{"compound": "Sc₄SiS₂(001) slab", "space_group": "Cmcm, #63", "system": "terminated by half a layer of ScSi, with Sc beneath", "method": "DFT (r2SCAN)", "surface formation energy [J/m^2]": 1.31}
{"compound": "ordered Hg₀.₅Cd₀.₅Se(100) slab", "space_group": "Pmn2₁, #31", "system": "HgCdSe₂-terminated, with HgCdSe₂ beneath", "method": "r2SCAN+rVV10", "surface formation energy [J/m^2]": 0.35}
{"compound": "TiGeTe₆(20-1) slab", "space_group": "C2/m, #12", "system": "Te-terminated, with Te and Te beneath", "method": "r2SCAN+rVV10", "surface formation energy [J/m^2]": 0.19}
{"compound": "Sr₃Ru(CN)₃(10-10) slab", "space_group": "P6₃/m, #176", "system": "N-terminated, with Sr beneath", "method": "DFT (r2SCAN)", "surface formation energy [J/m^2]": 0.56}
{"compound": "Ag₃SbS₄(010) slab", "space_group": "Pmn2₁, #31", "system": "terminated by 2 S, with 2 Ag beneath", "method": "DFT (r2SCAN)", "surface formation energy [J/m^2]": 0.17}
{"compound": "ZrGeO4", "space_group": "I41/amd", "system": "(100) surface, ending in O over ZrGeO2", "method": "DFT (r2SCAN)", "surface formation energy [J/m^2]": 0.97}
{"compound": "NdPS", "space_group": "Pnma", "system": "(100) surface, ending in P over NdS", "method": "DFT (r2SCAN)", "surface formation energy [J/m^2]": 0.75}
{"compound": "BaMoOF4", "space_group": "Pbcm", "system": "(110) surface, ending in F over Ba", "method": "r2SCAN+U", "surface formation energy [J/m^2]": 0.42}
{"compound": "orthorhombic perovskite YInO₃(121) slab", "system": "O-terminated, with 2 O beneath", "method": "DFT (r2SCAN)", "surface formation energy [J/m^2]": 1.25}
{"compound": "Tl", "space_group": "Im-3m", "system": "(110) surface, ending in Tl over Tl", "method": "DFT (r2SCAN)", "surface formation energy [J/m^2]": 0.35, "measured": "Tl (phase not stated): mean surface energy = 0.562 J/m² (525 to 559 K)"}
{"compound": "Hf₂GaSb₃(100) slab", "space_group": "P-4m2, #115", "system": "terminated by half a layer of HfGaSb, with HfSb₂ beneath", "method": "DFT (r2SCAN)", "surface formation energy [J/m^2]": 1.25}
{"compound": "ZnWO4", "space_group": "P21/c", "system": "(11-1) surface, ending in 2 O over O", "method": "DFT (r2SCAN)", "surface formation energy [J/m^2]": 0.39}